Ti(NMe2)4 adsorbed on Ge(100)-(2×1), with one H on each dimer atom (coverage 0.78 per nm², intact) was studied in r2SCAN+rVV10, where its shortest adsorbate-surface Ti(ads)···H(surf) contact (non-bonded) equals 3.12 angstrom and its maximum change in Ti–N bond length upon adsorption equals 0.014 angstrom.